r2SCAN+rVV10 predicts that trigonal HfSnSSe3 in P3m1 (at 1.5 GPa) has a mean atomic volume of 24 Å3/atom.
optPBE-vdW predicts that rhombohedral Sr4N2HCl in R-3m has a calculated bandgap of 2.0 eV.
r²SCAN predicts that tetragonal gadolinium orthoniobate in I41/amd has a net magnetic moment μ of 1.2 μB/atom.
MACE-MPA-0 (machine-learned potential) gives tetragonal Na2MgSiTe4 in I-42m a stiffness matrix element C11 of 23.48 GPa, a stiffness matrix element C12 of 23.52 GPa, a stiffness matrix element C13 of 13.05 GPa, a stiffness matrix element C33 of 63.14 GPa and a stiffness matrix element C44 of 8.08 GPa.
GGA-PBEsol predicts that tetragonal Zr2AgCu in P4/mmm has an electronic DOS in a window of about ±0.2 eV centered on the Fermi energy of 0.936 states/eV per atom, an average v_F of 4.408 10⁵ m/s, a G_Hill of 43.24 GPa, a VRH-averaged elastic modulus E of 115.7 GPa, a stiffness matrix element C11 of 156.6 GPa and a stiffness matrix element C12 of 86.81 GPa.
r²SCAN gives LaFeGa5 in P4/mmm (remark: not the ground state; doubtful; without LO-TO splitting) an ω_max(Γ) of 239 cm⁻¹.
MACE-MPA-0 (machine-learned potential) predicts that orthorhombic Ga2AlN2P in Imm2 has a ΔH_f of -0.5 eV atom⁻¹.
r²SCAN gives orthorhombic LaCoSi2 in Cmcm a ΔH_f of -0.7 eV atom⁻¹.
GGA-PBEsol predicts that monoclinic Fe6Co2NiPd3 in C2/m has an average distance from Ni to its 12 nearest neighbors of 2.574 angstrom and an average distance from Co to its 12 nearest neighbors of 2.576 angstrom.
GGA-PBEsol predicts that triclinic Li6Cl2IBr3 in P1 has a static dielectric constant κ of 5.
HSE gives tetragonal LaIrAl5 in P4/mmm (remark: doubtful: it includes the strain energy of another functional's geometry) a ΔH_f of -0.7 eV atom⁻¹.
PBEsol+DMFT predicts that trigonal SnMoS3Te in P3m1 (at 4 GPa) has a largest persistent d-electron local moment in the paramagnet of 0.000 μ_B, a largest instantaneous d-shell magnetic moment of 1.740 μ_B and an effective mass enhancement of 1.011.
SCAN gives BaSrF2 in R-3m a ΔH_f of -3.1 eV atom⁻¹.
MS0 gives cubic SrCaAuAg in F-43m an electronic DOS in a window of about ±0.2 eV centered on the Fermi energy of 0.709 states/eV per atom and an average v_F of 6.274 10⁵ m/s.
r²SCAN predicts that trigonal ordered Sn0.25Si0.75 in P-3m1 has a lowest zone-centre optic mode frequency (negative when imaginary) of 51.24 cm⁻¹.
r2SCAN+SOC gives tetragonal YZrIn in I4mm a mean atomic volume of 26 Å3/atom.
GGA-PBEsol predicts that tetragonal TaIrRhZn in I-4m2 has a stiffness matrix element C13 of 228.3 GPa, a stiffness matrix element C33 of 359.3 GPa, a stiffness matrix element C44 of 128.8 GPa, a polycrystalline Poisson's ratio ν (Hill average) of 0.331, a longitudinal wave velocity of the polycrystalline aggregate of 5.022 km/s and a polycrystalline transverse sound velocity of 2.525 km/s.
GGA-PBEsol gives tetragonal Zr3ScAg4 in I4mm a ΔH_f of -0.2 eV atom⁻¹.
r2SCAN+D3(BJ) predicts that tetragonal Mg2WPt3 in P4/mmm has an electronic DOS in a window of about ±0.2 eV centered on the Fermi energy of 0.357 states/eV per atom.
GAM predicts that cubic ordered Mg0.25Hg0.75O in P-43m has an electronic DOS in a window of about ±0.2 eV centered on the Fermi energy of 0.244 states/eV per atom.
DFT-LDA predicts that scrutinyite (plumbic oxide) (+1% uniaxial strain along [100]) has an E_strained − E_unstrained of 0.357 meV per atom and a σ (uniaxial, tension positive) of 0.944 GPa.
r²SCAN gives orthorhombic BaSrBiInS5 in Cmc21 an average electron effective mass of 0.31 mₑ.
PBEsol+DMFT predicts that tetragonal VPdNi2Ge2 in P4mm has a largest persistent d-electron local moment in the paramagnet of 1.006 μ_B, a largest instantaneous d-shell magnetic moment of 2.169 μ_B and an effective mass enhancement of 1.627.
GGA-PBEsol gives cubic BaTeF6 in Fm-3m a direction-averaged optical dielectric constant of 2.152, a polarization-averaged long-wavelength refractive index of 1.467 and an optical anisotropy Δn (n_e − n_o) of 0.000.